Calculations on the reaction cyclo[CH(SiH3)CHCHCHCH]* → cyclo[CH(SiH2)CHCHCHCH]* + H* on Ru/Si-terminated CsCl-type RuSi(110) with harmonic transition-state theory on rev-vdW-DF2 (remark: this method missed its lab check on barriers; it probably has a faster way to split) yield a log10 of the forward rate constant in s⁻¹ (200 °C) of 10.9, a log10 of the forward rate constant in s⁻¹ (300 °C) of 11.3, a log10 of the forward rate constant in s⁻¹ (400 °C) of 11.6, a log10 of the backward rate constant in s⁻¹ (300 °C, per site at unit coverages) of 10.5 and a log10 of the reaction probability per collision from the gas (300 °C) of 0.0.